DFT results

a shorted capacitor of polar (Pca21) Hf0.5Zr0.5O2 (001) between W(110) electrodes, 8 cation planes thick, ordered alloy, bcc W strained to fit the film, abrupt single-domain model, polarization counted from cubic fluorite, with Sc in place of all the outermost cations and 1/2 O removed for each outermost cation at its top interface, at the bottom electrode / PBEsol on r²SCAN+rVV10 geometries (remark: the same calculation in r2SCAN+rVV10 missed its lab check; includes any change in the interface's bonding) / ΔΦ_B for electrons (P away from electrode − P toward electrode) -0.58 eV